Calculated properties

Calculations on CrNbS₄ (Cmmm) with DFT-PBEsol yield a density of states within about 0.2 eV of the Fermi level of 0.508 states/eV per atom, a spin polarisation near the Fermi level of 23.85 % and a largest spin moment on one atom of 2.234 μB.
With AM05, we obtain for Sn₂Ge₂SeTe₃ (Cm) (-1.6% strain applied along the [001] axis) a mean electron effective mass of 0.28 electron masses.
Calculations on PbGe (F4̄3m) (under biaxial strain of +1.5% in the (110) plane) with DFT (LDA) yield a density of states within about 0.2 eV of the Fermi level of 0.200 states/eV per atom and a mean Fermi velocity of 7.484 10⁵ m/s.
Calculations on ZrSi₂C₃ (P3m1) with vdW-DF2 yield a calculated band gap of 0.00 eV.